Simulation summary

crystal & symmetry & system & functional & remark & result \\
\hline
the reaction Al(Me-amd)I2* → AlI2* + Me-amd* on Al/Co-terminated CoAl(110) & - & Me-amd: N,N'-dimethylacetamidinate & harmonic transition-state theory on optB88-vdW//rev-vdW-DF2 & the same calculation in rev-vdW-DF2 missed its lab check on barriers; a bond is so stretched that an adsorbate may be little more than its pieces; close to its periodic image, so may depend on the cell's size; only an estimate, as no saddle converged; further bonds break past the saddle & log10 of the backward rate constant in s⁻¹ (300 °C, per site at unit coverages) -5.1 \\
alpha-beryllia & - & beryllium–oxygen divacancy, ground-state configuration in each charge state & r²SCAN & not checked against measurements & lowest principal value of the elastic dipole (positive if it expands the crystal) (charge -2, Fermi level at the valence band top) -4.5 eV; middle principal value of the elastic dipole (positive if it expands the crystal) (charge -2, Fermi level at the valence band top) 6.9 eV; highest principal value of the elastic dipole (positive if it expands the crystal) (charge -2, Fermi level at the valence band top) 6.9 eV \\
tungsten & Im$\bar{3}$m, #229 & Ga substituting for W at the (112) coherent twin boundary & r²SCAN & - & Bader charge of Ga (on the site nearest the fault plane) -0.04 e; distance from Ga to its nearest atom (on the site nearest the fault plane) 2.768 Å; Bader charge of Ga (far from the fault) -0.04 e; distance from Ga to its nearest atom (far from the fault) 2.771 Å; relaxation volume (far from the fault) -1.3 Å³ \\
gas-phase reaction e + NbO(NH$_2$)$_2$ → Nb(NH$_2$)$_2$ + O⁺ + 2e & - & - & ωB97M-V//ωB97X-D3(BJ) & not checked against measurements & thermochemical threshold energy at 0 K 21.52 eV \\
intact O$_2$ molecule in the interstitial space of amorphous In–Ga–Zn oxide (In/Ga/Zn = 1/3/2) & - & adjacent to a void, where the charge 0 state is a triplet O$_2$ molecule with no metal bound to either O & HISS & a learned potential made the glass; not checked against measurements, and a related check on crystals missed; one site in one model & effective correlation energy U -0.18 eV \\
isolated Mo atom on a suspended pristine InSe monolayer & - & - & r2SCAN+rVV10 & this method missed its lab check & binding energy (at its deepest site, against the free atom, positive if bound) 2.49 eV; energy relative to bulk Mo (at its deepest site) 3.50 eV \\
Cu at the (114)[1$\bar{1}$0] Σ9 STGB of bcc Mo & - & sitting substitutionally on Mo positions, solute excess counted as 2.37 solute atoms per nm² & r²SCAN & - & shortest Cu-Mo distance 2.52 Å; Bader charge of the Cu solute -0.66 e; expansion normal to the boundary, relative to the clean one -0.16 Å \\
aqueous oxidation of the Si-C bond of Si(OSiH3)3-CH3 (a cluster model of a low-k organosilicate) by HO2⁻ & - & 3 additional explicit water molecules, 1 M etchant, stepwise oxidation & ωB97M-V/SMD//B3LYP-D4 & this method missed its lab check & Gibbs energy of the reactant complex relative to the separated reactants (25 °C) 28.2 kJ/mol; Gibbs energy of the first transition state relative to the separated reactants (Si-O forms, 25 °C) 45.9 kJ/mol; Gibbs energy of the intermediate relative to the separated reactants (adduct, 25 °C) 19.3 kJ/mol; Gibbs energy of the product complex relative to the separated reactants (25 °C) -335.5 kJ/mol \\
wurtzite aluminum nitride & - & As substituting for Al, charge +1, spin 1/2, about Cs symmetry, nucleus: N with 3 Al at 1.90 to 1.94 Å and 1 As at 1.94 Å, 3.32 Å from the atom with the most spin, mean of 2 alike & DD-PBE0 on HSE06 geometries & this charge is never the stable one & isotropic ¹⁴N hyperfine coupling a 56.8 MHz; axial ¹⁴N hyperfine coupling b (A∥ = a + 2b) 7.78 MHz; quadrupole coupling eQVzz/h of ¹⁴N 2.44 MHz; net spin on the atom (in its Voronoi cell) 0.157 electrons \\
gas-phase ion-pair formation e⁻ + SiCl2(NHtBu) → SiCl2⁻ + NHtBu⁺ (rearranged) + e⁻ & - & - & B2GP-PLYP-D3(BJ)//ωB97X-D3(BJ) & not checked against measurements & thermochemical threshold energy at 0 K 6.37 eV \\
gas-phase reaction SeHMe → SeH + Me & - & - & PBE0-D3(BJ) & - & bond dissociation enthalpy at 298 K 263.4 kJ/mol; reaction entropy at 298 K and 1 bar 132 J/(mol K) \\
(001)-oriented monoclinic HfO$_2$ on amorphous SiO$_2$ & - & O atom (bonded to 2 Si at 1.63 to 1.64 Å with an angle of 134°; 5.4 Å from the defect's centre; 3.6 Å into the amorphous SiO2 from the interface) at an O vacancy (charge 0; 0.5 Å into the monoclinic HfO2 from the interface) in a stack & HSE06 ΔSCF & atoms' shifts narrowly missed their lab check; one small model of the interface; includes this model's interface dipole & core-level O 1s binding-energy shift (relative to the mean line inside the monoclinic HfO2 without the defect) 1.60 eV \\